Simulation summary

| formula | symmetry | theory | calculated VBM–CBM gap [eV] |
|---|---|---|---|
| ordered Sn₀.₅Ge₀.₅Te | #166 | HSE | 0.33 |